First-principles data

## clean Si(001)-2x1, reaction SiH2Cl2(g) → SiHCl2* + H* (dissociative adsorption) at the two atoms of one dimer (bare Si and bare Si), 2.36 nm² cell
r2SCAN+rVV10 results
new Si-Si bond length in the product: 2.32 angstrom
H-Si bond length of the newly formed bond in the product: 1.49 angstrom

## otherwise H-covered 4H-SiC(000-1) with bilayer steps, reaction SiCl2(g) → SiCl2* (addition to dangling bonds; the Si atom bridges the two sites) at an atom of a step's edge and the lower terrace's nearest (bare Si and bare C), 2.62 nm² cell
r2SCAN+rVV10 results
new Si-Si bond length in the product: 2.53 angstrom
Si-C bond length of the newly formed bond in the product: 1.91 angstrom

## otherwise H-terminated Si0.75Ge0.25(001)-(2×1), coherently strained to Si (−1.0% strain), reaction SiH2Cl2(g) → SiH2Cl* + Cl* (dissociative adsorption) at the two atoms of one dimer (bare Si and bare Si), 2.36 nm² cell
r2SCAN+rVV10 results
remark: one random arrangement of the alloy
new Si-Si bond length in the product: 2.33 angstrom
Cl-Si bond length of the newly formed bond in the product: 2.08 angstrom

## clean Ge(001)-(2×1) with its surface layer replaced by Si, reaction SiHCl3(g) → SiHCl2* + Cl* (dissociative adsorption; the two halves go to facing atoms of two dimer rows) at whichever two nearby dimer atoms give the lowest path (bare Si and bare Si), 2.56 nm² cell
r2SCAN+rVV10 results
new Si-Si bond length in the product: 2.33 angstrom
Cl-Si bond length of the newly formed bond in the product: 2.10 angstrom

## H-terminated Si(001)-(2×1) apart from the reaction site, with one P atom in the nearest equivalent top-layer site not bonded to the reaction site, reaction SiHCl3(g) → SiHCl2* + Cl* (dissociative adsorption) at the two atoms of one dimer (bare Si and bare Si), no H on P, 2.36 nm² cell
r2SCAN+rVV10 results
new Si-Si bond length in the product: 2.35 angstrom
Cl-Si bond length of the newly formed bond in the product: 2.08 angstrom